{"formula": "rock salt magnesium oxide", "case": "complex formed by Ga incorporated on the Mg sublattice and H in an interstitial position, charge -2, atom: Ga with 1 H at 1.69 Å, 6 O at 2.32 to 2.46 Å and 7 Mg at 2.83 to 2.98 Å, part of the defect", "xc": "DFT (r2SCAN)", "net Bader charge on Ga in the ground state [e]": 0.64}
{"formula": "RuSi (ruthenium monosilicide)", "sg": "Pm3̄m, no. 221", "case": "Ga diffusion by exchange with a vacancy, on the Ru sublattice, in a pair with one Ru vacancy", "xc": "DFT (r2SCAN)", "Bader charge on Ga at the saddle point [e]": 0.31, "magnetic moment of Ga at the transition state [μ_B]": 0, "transition-state relaxation volume [Å³]": 9.6, "nearest gallium-silicon distance at the transition state [Å]": 2.42, "nearest gallium-ruthenium distance at the transition state [Å]": 2.46}
{"formula": "added Ga atom in a-Ru₅₀Ti₅₀", "case": "relaxed from the largest voids, site-averaged", "xc": "DFT (r2SCAN)", "remark": "a learned potential made the glass", "Bader charge of Ga at the saddle point of the lowest-barrier hop [e]": -0.30, "Bader volume of Ga at the transition state of the easiest hop [Å³]": 16.0, "on-site magnetic moment of gallium at the saddle point of the lowest-activation-energy hop [μ_B]": 0, "dNN(Ga) at the saddle point of the lowest-barrier hop [Å]": 2.45}
{"formula": "β-gallium oxide", "case": "complex formed by Al incorporated on the Ga sublattice and Li incorporated on the Ga sublattice, q = -2, 6-fold coordinated Ga site, host Ga–O bond lengths 1.94–2.07 Å", "xc": "DFT (r2SCAN)", "Ga Bader charge (one atom, 2.7 Å from the defect center) [e]": 2.00, "Ga Bader charge (one atom, 2.8 Å from the defect center) [e]": 1.89, "O Bader charge (one atom, 3.2 Å from the defect center) [e]": -1.39, "partial charge q from Bader analysis of one O atom 3.4 Å away from the defect center, the lower in signed value of 2 types there [e]": -1.37, "O QTAIM charge (single atom, 3.4 Å from the defect centre, higher-valued of 2 site types there) [e]": -1.31, "O Bader charge (one atom, 3.5 Å from the defect center) [e]": -1.31}
{"formula": "Ga on W's site in amorphous W36Si14N50", "case": "mean over sites", "xc": "DFT (r2SCAN)", "remark": "a learned potential made the glass", "net atomic charge of Ga from Bader analysis [e]": 0.99, "Bader volume of Ga [Å³]": 11.7, "local magnetic moment of Ga [μ_B]": 0, "distance between Ga and the closest atom [Å]": 1.98}
{"formula": "W (tungsten)", "sg": "Pm3̄n, no. 223", "case": "substitutional Ga atom, lowest-energy inequivalent site", "xc": "DFT (r2SCAN)", "q_Bader(Ga) [e]": -0.28, "magnetic moment on the Ga atom [μ_B]": 0, "trace of the relaxation volume tensor [Å³]": -2.8, "shortest Ga-W interatomic distance [Å]": 2.81}
{"formula": "wurtzite GaN", "sg": "P63mc", "case": "As on N's site next to Li on Ga's site, charge -2, atom: Ga with 3 N at 1.96 Å and 1 As at 2.26 Å, 2.3 Å from the defect", "xc": "DFT (r2SCAN)", "net Bader charge on Ga in the ground state [e]": 1.34, "change in Ga Bader charge relative to the perfect crystal [e]": -0.27}